DFT results

| crystal | space group | functional | result |
|---|---|---|---|
| Pb2RuO5 | I4mm | r²SCAN+rVV10 | minimum ruthenium–oxygen bond distance d_min 1.69 angstrom; minimum lead–oxygen bond distance d_min 2.37 angstrom |
| La2MgPt4Sb3 | P-4m2 | DFT-r2SCAN | electron occupation of the 5d subshell per lanthanum atom 2.2; mean energy of the filled lanthanum 5d states measured from the Fermi level -2.55 eV; electron occupation of the 4f subshell per lanthanum atom 0.2; mean energy of the filled lanthanum 4f states measured from the Fermi level -1.97 eV; electron occupation of the 5d subshell per platinum atom 9.2; mean energy of the filled platinum 5d states measured from the Fermi level -3.59 eV |